Computed values

When cubic RhRuP in F-43m, no. 216 is calculated with GGA-PBEsol, the density of states within about 0.2 eV of the Fermi level is 0.961 states/eV per atom, the mean Fermi velocity is 4.698 10⁵ m/s, the shear modulus (Hill average) is 80.19 GPa, the Young's modulus (Hill average) is 218.3 GPa, the elastic constant C11 is 500.6 GPa and the elastic constant C12 is 143.4 GPa. We ran revTPSS on D022 TaPd3 in I4/mmm (-1.5% biaxial strain in the (001) plane) and found that its density of states within about 0.2 eV of the Fermi level is 0.342 states/eV per atom, its mean Fermi velocity is 5.450 10⁵ m/s, its energy relative to the unstrained cell is 8.149 meV/atom and its mean in-plane stress, positive in tension is -5.871 GPa. When hexagonal CuNiSr2Sb2 in P-6m2, no. 187 is calculated with r²SCAN, the density of states within about 0.2 eV of the Fermi level is 0.543 states/eV per atom. When orthorhombic PtRu in Pmma, no. 51 is calculated with HSEsol, the density of states within about 0.2 eV of the Fermi level is 0.996 states/eV per atom and the mean Fermi velocity is 3.885 10⁵ m/s. We ran GGA-PBEsol on rhombohedral RuZrSi2 in R-3m, no. 166 and found that its density of states within about 0.2 eV of the Fermi level is 0.420 states/eV per atom, its mean Fermi velocity is 4.352 10⁵ m/s, its shear modulus (Hill average) is 77.47 GPa, its Young's modulus (Hill average) is 202.8 GPa, its elastic constant C11 is 325.5 GPa and its elastic constant C12 is 170.6 GPa. When Ta2Ti2GeSi in P4mm is calculated with r²SCAN, the density of states within about 0.2 eV of the Fermi level is 0.523 states/eV per atom. When cubic ruthenium monoaluminide in P213, no. 198 is calculated with LDA, the density of states within about 0.2 eV of the Fermi level is 0.741 states/eV per atom. We ran AM05 on hexagonal diplatinum silicide in P-62m, no. 189 and found that its density of states within about 0.2 eV of the Fermi level is 0.190 states/eV per atom. We ran vdW-DF-cx on cubic ZrHf3CN3 in Pm-3m, no. 221 (under biaxial strain of +0.8% in the (110) plane) and found that its density of states within about 0.2 eV of the Fermi level is 0.283 states/eV per atom. When HfWSe2Te2 in P3m1 (on the lattice of VWSe2Te2) is calculated with r²SCAN+rVV10, the density of states within about 0.2 eV of the Fermi level is 0.336 states/eV per atom. When SnGe5C2 in Cmm2 (at 8 GPa) is calculated with HSE12s (remark: doubtful: the cell's symmetry or starting geometry may have kept it from a lower structure), the density of states within about 0.2 eV of the Fermi level is 0.166 states/eV per atom. When orthorhombic CoYLa in Immm, no. 71 (uniaxial strain ∥ [100]: +1.6%) is calculated with HSE, the density of states within about 0.2 eV of the Fermi level is 0.640 states/eV per atom, the energy relative to the unstrained cell is 1.447 meV/atom and the uniaxial stress, positive in tension is 1.142 GPa. When orthorhombic RhCr in Pmma, no. 51 (at a pressure of 2 GPa) is calculated with GGA-PBEsol, the density of states within about 0.2 eV of the Fermi level is 0.984 states/eV per atom and the mean Fermi velocity is 3.556 10⁵ m/s. We ran HISS on orthorhombic Al2Mo in Pmmn, no. 59 and found that its density of states within about 0.2 eV of the Fermi level is 0.250 states/eV per atom. When monoclinic TaNbAsBi in Pc, no. 7 is calculated with HSE, the density of states within about 0.2 eV of the Fermi level is 0.149 states/eV per atom. We ran GGA-PBEsol on rhombohedral La2Si2Te in R-3m, no. 166 and found that its density of states within about 0.2 eV of the Fermi level is 0.404 states/eV per atom, its shear modulus (Hill average) is 31.20 GPa, its Young's modulus (Hill average) is 81.77 GPa, its elastic constant C11 is 101.5 GPa, its elastic constant C12 is 57.71 GPa and its elastic constant C13 is 50.10 GPa. When CaRu2GeAs in I4mm is calculated with LDA, the density of states within about 0.2 eV of the Fermi level is 0.545 states/eV per atom. We ran mBEEF on tetragonal TiHf2Mg in P4/mmm, no. 123 and found that its density of states within about 0.2 eV of the Fermi level is 0.853 states/eV per atom and its mean Fermi velocity is 2.812 10⁵ m/s. We ran optPBE-vdW on hexagonal InCu5 in P-6m2, no. 187 and found that its density of states within about 0.2 eV of the Fermi level is 0.287 states/eV per atom. We ran LDA (VWN) on Ti3S in R-3c and found that its density of states within about 0.2 eV of the Fermi level is 1.031 states/eV per atom. We ran r²SCAN on BaAu2P2 in P21/m (remark: doubtful: this method may have relaxed the cell to another structure than the given one) and found that its density of states within about 0.2 eV of the Fermi level is 0.413 states/eV per atom. We ran LDA on HfV3P2 in I4mm and found that its density of states within about 0.2 eV of the Fermi level is 0.824 states/eV per atom. We ran PBEsol+U on rhombohedral PbVO2 in R-3m, no. 166 and found that its density of states within about 0.2 eV of the Fermi level is 0.980 states/eV per atom, its mean Fermi velocity is 2.224 10⁵ m/s, its spin polarisation near the Fermi level is 92.16 % and its largest spin moment on one atom is 1.878 μB. When tetragonal AlCu2Ir in I4/mmm, no. 139 (cell parameters taken from NiCu2Al) is calculated with GGA-PBEsol, the density of states within about 0.2 eV of the Fermi level is 0.475 states/eV per atom, the mean Fermi velocity is 5.420 10⁵ m/s, the Drude plasma energy (mean over directions) is 6.146 eV, the Drude plasma energy (in the basal plane) is 5.902 eV, the Drude plasma energy (along c) is 6.608 eV and the resistivity times mean free path, ρλ (mean over directions) is 8.227 10⁻¹⁶ Ω m². We ran r²SCAN+D3(BJ) on triclinic TlZnF6 in P-1, no. 2 (cell parameters taken from HgTlF6) and found that its density of states within about 0.2 eV of the Fermi level is 0.561 states/eV per atom. When tetragonal InSr2 in I4/mmm, no. 139 is calculated with rSCAN, the density of states within about 0.2 eV of the Fermi level is 0.743 states/eV per atom and the mean Fermi velocity is 5.099 10⁵ m/s. We ran MGGAC on tetragonal Cu2PdFe in P4mm, no. 99 (uniaxial strain ∥ [100]: -2%) and found that its density of states within about 0.2 eV of the Fermi level is 0.510 states/eV per atom, its mean Fermi velocity is 4.945 10⁵ m/s, its spin polarisation near the Fermi level is -42.26 % and its largest spin moment on one atom is 3.173 μB. We ran SCAN on hexagonal PdSrSi in P63/mmc, no. 194 and found that its density of states within about 0.2 eV of the Fermi level is 0.868 states/eV per atom. When orthorhombic Al4NAs3 in Amm2, no. 38 (under biaxial strain of +1% in the (001) plane) is calculated with r²SCAN+D4 (remark: doubtful: the average over energy may be far from the value at the Fermi level itself, and can even change the other way), the density of states within about 0.2 eV of the Fermi level is 0.079 states/eV per atom. When cubic CuPd2Mn in Fm-3m, no. 225 is calculated with GGA-PBEsol, the density of states within about 0.2 eV of the Fermi level is 0.263 states/eV per atom, the mean Fermi velocity is 6.411 10⁵ m/s, the spin polarisation near the Fermi level is 8.91 % and the largest spin moment on one atom is 3.885 μB. When cubic Cu3Ta in Fm-3m, no. 225 is calculated with rSCAN, the density of states within about 0.2 eV of the Fermi level is 0.345 states/eV per atom and the mean Fermi velocity is 4.717 10⁵ m/s. We ran SCAN on hexagonal PdYAs in P-6m2, no. 187 and found that its density of states within about 0.2 eV of the Fermi level is 0.353 states/eV per atom and its mean Fermi velocity is 5.005 10⁵ m/s.